DFT results

When Ta8Ru (I4/mmm) (ε_biax = +3% in the (100) plane, all other strains zero) is calculated with r2SCAN, the density of states within about 0.2 eV of the Fermi level is 0.970 states/eV per atom, the energy relative to the unstrained cell is 44.67 meV/atom and the mean in-plane stress, positive in tension is 12.79 GPa.
We ran N12 on CmPt2 (Fd-3m) and found that its density of states within about 0.2 eV of the Fermi level is 0.556 states/eV per atom, its spin polarisation near the Fermi level is -22.00 % and its largest spin moment on one atom is 6.622 μB.